Calculated properties

- Ti6Al2N [Fm-3m], vanadium-for-Ti substitution, 1 in 24: r²SCAN (remark: doubtful: the cells may differ in a second way, such as a distortion that only some of them made, so their differences needn't come from the stated change) substitution energy 0.20 eV
- HgZn3O4 [Pmn21], Au substituting for Hg, 1 in 4: HSE06 (remark: doubtful: it includes the strain energy of another functional's geometry) substitution energy 2.29 eV
- L12 Ni3Fe [Pm-3m], Al-for-Ni substitution (Al_Ni), 1 in 24: r²SCAN+rVV10 substitution energy -0.50 eV
- ScZnGaO4 [R3m], F substituting for O (next to 3 Sc and 1 Zn), 1 in 16: PBEsol substitution energy 0.60 eV
- CuHg2GaSe4 [I-4], Zn substituting for Ga, 1 in 5: r²SCAN+rVV10 substitution energy 0.40 eV
- La6In2NO [Fm-3m], Sn-for-In substitution (Sn_In), 1 in 8: LDA (remark: doubtful: it includes the strain energy of another functional's geometry) substitution energy -0.76 eV
- Ba2LaRuO6 [P-1], Na-for-Ba substitution (Na_Ba), 1 in 6: HSE06 (remark: not the ground state; doubtful: it includes the strain energy of another functional's geometry) substitution energy 4.73 eV
- Y3AuAl3Ge2 [P31m], Lu-for-Y substitution (Lu_Y), 1 in 9: r²SCAN+D3(BJ)-ATM substitution energy 0.22 eV
- ZrSnS2Se2 [Cm], Ta-for-Sn substitution (Ta_Sn) (5-fold site), 1 in 4: HSE06 (remark: doubtful: it includes the strain energy of another functional's geometry) substitution energy -1.88 eV
- Sr2AgGa3 [Fmmm], Zn-for-Ga substitution (Zn_Ga) (site 1 of 2), 1 in 18: vdW-DF-C09 (remark: doubtful: it includes the strain energy of another functional's geometry) substitution energy 0.64 eV
- Rb2CuCl2Br2 [P21/c], Ag-for-Cu substitution (Ag_Cu), 1 in 4: PBEsol+D3(BJ) (remark: doubtful: it includes the strain energy of another functional's geometry) substitution energy 0.08 eV
- alpha-ditantalum carbide [P-3m1], Pb-for-Ta substitution (Pb_Ta), 1 in 18: MACE-MPA-0 (machine-learned potential) substitution energy 4.54 eV
- CaLa4Se5 [I4/m], Te-for-Se substitution (Te_Se) (next to 1 Ca and 5 La), 1 in 15: r²SCAN substitution energy 1.03 eV
- SnSi6Ge7 [Cm], Bi-for-Ge substitution (Bi_Ge) (site 7 of 7), 1 in 21: LDA (remark: doubtful: it includes the strain energy of another functional's geometry) substitution energy 1.41 eV
- MgCd3Hg2S6 [Cm], Ga-for-Hg substitution (Ga_Hg) (site 1 of 2), 1 in 6: HSE06 (remark: doubtful: it includes the strain energy of another functional's geometry) substitution energy -0.32 eV
- Ag2CdSiS3Se [Cm], I-for-Se substitution (I_Se), 1 in 4: r²SCAN substitution energy 1.63 eV
- Nb3Au2 [I4/mmm], Ag-for-Au substitution (Ag_Au), 1 in 10: r²SCAN substitution energy 0.69 eV
- Mg2HfPd9 [P4/mmm], In-for-Mg substitution (In_Mg), 1 in 4: PBEsol substitution energy -0.06 eV
- SrMgGe [Pnma], P substituting for Ge, 1 in 8: PBEsol substitution energy -0.51 eV
- K3InP2 [C2/c], S-for-P substitution (S_P), 1 in 8: MACE-MPA-0 (machine-learned potential) substitution energy -1.25 eV
- YbAgSe2 [P212121], Hg-for-Ag substitution (Hg_Ag), 1 in 8: SevenNet-0 (machine-learned potential) substitution energy -0.57 eV
- Zr2TiSi2 [P4/mbm], Sc-for-Ti substitution (Sc_Ti), 1 in 6: r²SCAN-L (remark: doubtful: it includes the strain energy of another functional's geometry) substitution energy 0.13 eV
- Mg2Ir2Si [C2/m], Au-for-Ir substitution (Au_Ir), 1 in 12: OFR2 substitution energy 1.24 eV
- Ca2YAu2AgIn3 [Cm], Cd substituting for Ca, 1 in 6: AM05 (remark: doubtful: it includes the strain energy of another functional's geometry) substitution energy 1.43 eV
- rock salt gallium monotelluride [Fm-3m], Sb-for-Ga substitution (Sb_Ga), 1 in 16: r²SCAN+SOC (remark: doubtful) substitution energy 0.56 eV
- W2MoReS8 [Imm2], Ta-for-W substitution (Ta_W), 1 in 4: HSE06 (remark: doubtful: it includes the strain energy of another functional's geometry) substitution energy -1.20 eV
- CdAs4 [P21/c], Ge-for-As substitution (Ge_As) (4-fold site), 1 in 24: HSE06 (remark: doubtful: it includes the strain energy of another functional's geometry) substitution energy 0.72 eV
- Ti2W [P-3m1], Nb-for-Ti substitution (Nb_Ti), 1 in 36: PBEsol substitution energy -0.06 eV
- hexagonal digallium trisulfide, Al-for-Ga substitution (Al_Ga) (site 2 of 2), 1 in 12: HSE06 substitution energy -1.01 eV
- NaBaTa2O6 [C2/m], C-for-O substitution (C_O) (site 2 of 2), 1 in 18: r²SCAN substitution energy 5.76 eV
- silver orthothiophosphate [Pmn21], Ta-for-Ag substitution (Ta_Ag) (site 1 of 2), 1 in 12: HSE06 substitution energy 0.83 eV
- Pd8Au3 [C2/m], Li-for-Au substitution (Li_Au) (next to 12 Pd), 1 in 9: PBEsol substitution energy -0.75 eV